First-principles data

Q: What does LAK on r²SCAN geometries give for a Zn atom (bonded to 5 O; 2.53 Å from the defect) at interstitial H (charge -1; as a hydroxyl; nearest metals Zn at 2.5 Å, Ga at 2.8 Å, In at 2.9 Å, Zn at 3.0 Å and Ga at 3.1 Å) in amorphous InGaZnO₄ quenched at 270 K/ps (remark: such values missed their lab check; a learned potential made the glass; metals trap two of the electrons, and in HSE06 such forms are almost never as stable as charge +1; includes a lasting rearrangement of the glass)?
A: The C_Q(⁶⁷Zn) is 23.4 MHz.

Q: What does LAK on r²SCAN geometries give for a Zn atom (bonded to 4 O; 3.19 Å from the defect) at interstitial H (charge -1; as H on metal; nearest metals Zn at 1.7 Å, Zn at 1.7 Å, Zn at 2.6 Å, In at 3.0 Å and Zn at 3.1 Å) in amorphous In-Zn-O with In:Zn = 1:3 (remark: such values missed their lab check; a learned potential made the glass; usually not the lowest form at this charge; includes a lasting rearrangement of the glass)?
A: The C_Q(⁶⁷Zn) is -15.5 MHz.